First-principles data

Pt3Pd4Au intermetallic (C2/m) by HSE → N(E) within ~0.4 eV of E_F 1.095 states/eV per atom
La4As2SbBi (P2/m) by HSE (remark: doubtful: the average over energy may be far from the value at the Fermi level itself, and can even change the other way) → N(E) within ~0.4 eV of E_F 0.095 states/eV per atom
Y2CBr2 (R-3m), As_C, 1 in every 7 substituted by PET-OMat-S+D3(BJ) (machine-learned potential) → ΔE_sub -1.77 eV
CaGeO3 perovskite (Pnma), Sr_Ca, 1 in every 8 substituted by SevenNet-l3i5 (machine-learned potential) → ΔE_sub 0.43 eV
tr6-CaSi2(11-20) surface, thickness t = 3.9 Å by GGA-PBEsol → γ_surf 0.95 J/m^2
1T-TiS2, Se_S, 1 in every 18 substituted by PET-MAD-S 1.6+D3(BJ) (machine-learned potential) → ΔE_sub 0.45 eV
beryllium mercury zinc sulfide (BeHgZn2S4) (R3m), (11-20) surface plane, thickness t = 9.4 Å by HSE → theoretical band gap E_g 2.74 eV
Y2PdAg intermetallic (P4/mmm), neutral V_Y, 32-atom cell, chemical potentials of the pure elements by GGA-PBEsol → E_f 1.85 eV
Au4AgSn intermetallic (C2/m), (010) surface plane, thickness t = 13.2 Å by mBEEF → E_vac − E_F 4.94 eV
Bi2AsS(11-20) surface (R-3m), thickness t = 4.0 Å by GGA-PBEsol (remark: doubtful) → E_vac − E_F 4.22 eV
erbium iridium silicide (ErIr2Si2) (I4/mmm), neutral V_Er, simulation box of 25 atoms by HSE12s (remark: doubtful) → N(E) within ~0.4 eV of E_F 0.264 states/eV per atom
Nb2Co3Cu intermetallic (Ama2) by vdW-DF2 → net magnetic moment μ 0.18 μ_B/atom